crystal	space group	case	functional	remark	result	experiment
TiNbMo2Al12	I4/mmm	neutral Mo vacancy, 32-atom cell, from the pure elements	DFT (PBEsol)	-	formation energy 1.52 eV	-
monoclinic Ag2Ca4Sr	P2_1/m	neutral silver vacancy (next to 6 Ca and 3 Sr), 28-atom supercell, elemental reference states	HSE06 hybrid DFT	doubtful: it includes the strain energy of another functional's geometry	formation energy 0.97 eV	-
orthorhombic MnTe2	Cmcm	neutral interstitial carbon atom, 24-atom supercell, Mn-rich conditions	rVV10	-	formation energy 2.81 eV	-
monoclinic InAu4Pd(1 0 0)	C2/m	4.3 Å thick layer	DFT (PBEsol)	-	γ_surf 1.22 J/m2	-
NaSO2Br	P21/m	-	DFT (PBEsol)	-	lattice constant a 5.505 Å; b-axis length 5.679 Å; c-axis length 6.844 Å	-
monoclinic ThLi2Cs2Se4	C2/m	neutral lithium antisite on the selenium site (3-fold site), supercell of 27 atoms	r2SCAN meta-GGA	-	net μ_spin per cell 1 μB; highest spin magnetic moment among all atomic sites 0.279 μB	-
triclinic Sn7InAu4Pd2	P1	-	r2SCAN meta-GGA	-	mean density of states in a window of roughly ±0.4 eV centred on EF 0.350 states/eV per atom	-
AlGa2Au3	-	(001) film, ~10 Å slab cut parallel to {001} of the tetragonal parent structure, with Ag occupying the outermost Au sites	HSE12	-	mean density of states in a window of roughly ±0.2 eV centred on EF 0.156 states/eV per atom	-
trigonal Sc2YS3	P-3m1	-	HSEsol+SOC	-	calculated band gap 0.00 eV	-
Ga3Al2BAs6	P3m1	neutral F interstitial, 48-atom cell	PBE0	doubtful: a missing or small moment may come from starting with too little spin, or none	calculated max. energy gap near EF 0.248 eV; calculated E_LUMO − E_HOMO 0.000 eV; net μ_spin per cell 0.000 μB; highest spin magnetic moment among all atomic sites 0.000 μB	-
AlB2-type YbB2	-	carbon dopant on a boron site, 1/36 substitution	r2SCAN meta-GGA	doubtful	mean density of states in a window of roughly ±0.4 eV centred on EF 3.023 states/eV per atom	-
rhombohedral ZnHg4Se2Te3(11-20)	R3m	8.9 Å thick layer	DFT-LDA	doubtful: it includes the strain energy of another functional's geometry	γ_surf 0.21 J/m2	-
tetragonal FeTaTi2	P4/mmm	-	DFT (PBEsol)	-	Debye characteristic temperature from elastic data 362.2 K	-
Sn2CuAuPd	-	(11-20) film, ~9 Å thick, indexed on the ordered crystal's axes, outermost Sn replaced by Sb	HSE06 hybrid DFT	doubtful	E_vac − EF 4.61 eV	-
rhombohedral Zn6Ir2Mg	R-3m	-	r2SCAN meta-GGA	-	mean density of states in a window of roughly ±0.2 eV centred on EF 0.262 states/eV per atom	-
tetragonal SnRh8(0 0 1)	I4/mmm	7.7 Å thick layer	AM05	-	mean density of states in a window of roughly ±0.2 eV centred on EF 1.808 states/eV per atom	-
tetragonal RuIr2TaSi2	I4mm	-	MACE-MPA-0 (machine-learned potential)	-	mean atomic volume 13.9 Å3/atom	-
TaMo3Se7Cl	Amm2	close pair	optB88-vdW	doubtful: it includes the strain energy of another functional's geometry	binding energy Eb of the defect pair (negative for attraction) 0.272 eV	-
Cs2HfBr4ClI	I4mm	-	HSE06 hybrid DFT	-	hole eff. mass (directional harmonic avg.) 0.991 m_e; ΔE_mix vs. I4mm Cs2HfBr5I and I4mm Cs2HfCl5I 0.855 meV atom⁻¹	-
tetragonal Ni4Ti(1 1 0)	I4/m	11.9 Å thick layer	MEAM (force field)	-	γ_surf 2.14 J/m2	-
SrPdAuSn2	P4/nmm	(100) surface, 9.3 Å film	r2SCAN meta-GGA	-	γ_surf 0.77 J/m2	-
CdTe	Pbca	(010) surface, 9.2 Å film	HSE06 hybrid DFT	-	EA 3.53 eV	CdTe (cubic, F-43m): electron affinity 4.28 eV
orthorhombic ZnHg3CdTe5(1 0 0)	Imm2	4.5 Å thick layer	DFT (PBEsol)	-	ionization potential (IP) 5.05 eV	-
SnSi3	Cm	neutral Sn vacancy, 40-atom cell, Sn-rich	r2SCAN meta-GGA	-	formation energy 2.31 eV	-
tetragonal TiZr2Ge2	P4/mbm	neutral zirconium vacancy, supercell of 30 atoms	r²SCAN+D3(BJ)	-	mean density of states in a window of roughly ±0.4 eV centred on EF 0.790 states/eV per atom	-
monoclinic Zr2Hf5N2(0 1 0)	C2/m	6.6 Å thick layer	HSE06 hybrid DFT	-	mean density of states in a window of roughly ±0.2 eV centred on EF 0.636 states/eV per atom	-
Zn7S3Te2Se2	Imm2	-	DFT (PBEsol)	-	electron effective mass m* 0.11 m_e	-
rhombohedral CdPb4STe4(11-20)	R-3m	8.8 Å thick layer	HSE12	-	calculated lowest direct band-gap energy E_dir 1.928 eV	-
rhombohedral Hg3CdSe2Te2(11-20)	R3m	8.9 Å thick layer	HSE06 hybrid DFT	-	EA 4.17 eV	-
cubic GaCoSc2(1 1 0)	Fm-3m	6.8 Å thick layer	MACE-MPA-0 (machine-learned potential)	not the ground state	γ_surf 1.28 J/m2	-
orthorhombic Pt2Mo	Cmmm	-	PBEsol+DMFT	-	largest persistent d-electron local moment in the paramagnet 0.108 μB; instantaneous d-shell moment (maximum over sites) 1.804 μB; m*/m_band 1.051	-
cubic GaCoGe(1 1 0)	F-43m	5.9 Å thick layer	BEEF-vdW	doubtful	mean density of states in a window of roughly ±0.2 eV centred on EF 0.875 states/eV per atom	-